DFT results

compound; symmetry; functional; calculated largest gap near EF [eV]; calculated energy gap between occupied and unoccupied states [eV]
ordered In0.25Ga0.25Al0.5P; P222_1, orthorhombic; vdW-DF2; 1.694; 1.694